the reaction SiBr2N(CH3)2* → N(CH3)2* + SiBr2* on Si-terminated Mo5Si3(110) by harmonic transition-state theory on rev-vdW-DF2 (remark: this method missed its lab check on barriers) => log10 of the forward rate constant in s⁻¹ (200 °C) 8.3, log10 of the forward rate constant in s⁻¹ (300 °C) 9.3, log10 of the forward rate constant in s⁻¹ (400 °C) 9.9, log10 of the backward rate constant in s⁻¹ (300 °C, per site at unit coverages) 3.1
non-crystalline SiO₂ with F, in reconstructed form, one impact of a neutral 25 eV Xe atom, incident along the surface normal, aim point 0.1 Å from the topmost Si, trajectory 0.89 Å from F (0.8 Å above the top) and 0.10 Å from Si (0.4 Å below the top), T = 0 K by r2SCAN molecular dynamics (remark: not checked against measurements; one trajectory, not a mean; a learned potential made the glass) => exit angle of the reflected Xe (from the normal) 22 degrees, scattering angle of the reflected Xe (from its incident direction) 158 degrees
gaseous AgO, name: silver monoxide by CCSD(T)//ωB97X-D3(BJ) => adiabatic electron affinity 1.29 eV
bilayer of GaSe-type GaInSe2 (Se-In-Ga-Se from the bottom) on GaSe-type GaInSe2 (Se-Ga-In-Se from the bottom) in AbbA BccB stacking, stacking notation starts at the bottom, capitals mark anions by LDA (remark: not checked against measurements) => interlayer spacing between the facing atomic planes 2.953 Å, electrostatic potential step (vacuum above minus below) -16.3 mV, interlayer shear mode of rigid layers 13.3 cm-1, interlayer breathing mode of rigid layers 24.7 cm-1, mean electrostatic potential at the upper layer's atoms minus the lower's -17.8 mV
gas-phase dissociation Mo(NtBu)2(NMe2)⁺ → Mo(NtBu)2 + NMe2⁺ (rearranged) by ωB97M-V//ωB97X-D3(BJ) (remark: not checked against measurements; a ground state's spin is unsure) => dissociation energy at 0 K 2.91 eV
hydrogen-free a-SiOC containing 9 at.% carbon (Si₄₂C₁₀O₆₄ cell), reaction Si-C + CH3OH → Si-OCH3 + H-C of one molecule with one Si-C bond, one representative site: d(Si–C) = 1.93 Å, attacked Si neighbors 2 O + 2 C, leaving C neighbors 4 Si, ∠Si–C–Si = 109°, 113°, 117° from this bond by r2SCAN on r2SCAN+rVV10 geometries (remark: the same calculation in r2SCAN+rVV10 missed its lab check on reaction energies; the glass is a bond-switching model; other bonds change too) => reaction energy (from the free gas and the empty glass, negative if favourable) -0.09 eV
coherently strained Si₀.₅Ge₀.₅ on (001) silicon, Ge atom (bonded to 4 Si at 2.38 to 2.40 Å; 2.6 Å from the defect's centre; 7.7 Å into the Si0.5Ge0.5 from the other interface) at interstitial H (charge -1; 7.5 Å into the Si0.5Ge0.5 from the interface) in a stack by PBEsol ΔSCF on HSE06 geometries (remark: atoms' shifts narrowly missed their lab check; one small model of the interface) => core-level Ge 2p binding-energy shift (relative to the same atom without the defect) -0.27 eV, initial-state part of the Ge 2p shift (relative to the same atom without the defect) -0.27 eV, final-state (screening) part of the Ge 2p shift (relative to the same atom without the defect) 0.00 eV
heterobilayer of SnSSe over GaSe, AbbA CbA stacked, with the SnSSe layer's S, Sn and Se planes in that order going up, stacking written from the bottom layer up, anion sites capitalized, lattice mismatch fully accommodated by strain by rev-vdW-DF2 (remark: not checked against measurements; sensitive to the choice of valence shells) => energy relative to AbbA BaC stacking -9.98 meV per unit cell, interlayer spacing between the facing atomic planes 2.978 Å
zinc blende GeSi [F4̄3m, No. 216], Mn atom occupying a Si lattice site (Mn_Si), an ordered alloy, charge -2, spin 5/2, about Td symmetry, nucleus: Ge with 3 Si at 2.37 Å and 1 Mn at 2.46 Å, 2.46 Å from the atom with the most spin, mean of 4 alike by HSE => net spin on the atom (in its Voronoi cell) 0.009 electrons, net s spin on the atom (in its PAW sphere) -0.009 electrons, net p spin on the atom (in its PAW sphere) -0.025 electrons, net d spin on the atom (in its PAW sphere) 0.010 electrons
AsGa, defect pair of a Sn atom occupying a Ga lattice site and a H interstitial (Sn_Ga–Hᵢ), charge 0, atom: Sn with 1 H at 1.83 Å and 4 As at 2.59 to 2.83 Å, part of the defect by r²SCAN => Bader charge of Sn (ground state) 0.99 e
gaseous BCl2(hfac)⁺, doublet, cation of: dichloro(hexafluoroacetylacetonato)borane by ωB97X-D3(BJ) => Hirshfeld charge on the B atom 0.22 e, Hirshfeld charge on each Cl atom 0.18 e, Hirshfeld charge on the hexafluoroacetylacetonato ligand 0.42 e, Hirshfeld spin population on the B atom 0.02, Hirshfeld spin population on each Cl atom 0.49, Hirshfeld spin population on the hexafluoroacetylacetonato ligand 0.00
surface-hydroxylated α-Al₂O₃(0001) with bridge-bonded OH at an areal density of 15.3 nm⁻², band of the symmetric N-C stretch of CH3 bonded to N (mixed with the bend of OH bonded to two Al; rock of CH3 bonded to N; one mode per cell) at the reacting site before the step O-H* + O-SiMe2(NMe2)* → (O)2SiMe2* + HNMe2 (earlier: SiMe2(NMe2)2 binds at O-H and loses NMe2 as HNMe2), cell covering 1.4 square nanometres by rev-vdW-DF2 (remark: not checked against measurements) => infrared intensity (per cell, field normal to the surface) 22 km/mol